Simulation summary

## Li2B2O4(OH)4 (P21/c)
r2SCAN+rVV10 results
c_V(298 K): 1.21 J/g·K

## SrGaGeH (P3m1, #156)
r²SCAN results
c_V(298 K): 0.332 J/g·K